SnGeSe2, sheet, +0.8% uniaxial strain in its plane, at right angles to a shortest lattice vector by PBE (remark: doubtful) => conduction band minimum below the vacuum level 3.3 eV
Sc1 Te1 (Fm-3m, No. 225) by PBE => density of states N(E) averaged over approximately E_F ± 0.2 eV 0.795 states/eV per atom, mean magnitude of the group velocity on the Fermi surface 5.358 10⁵ m/s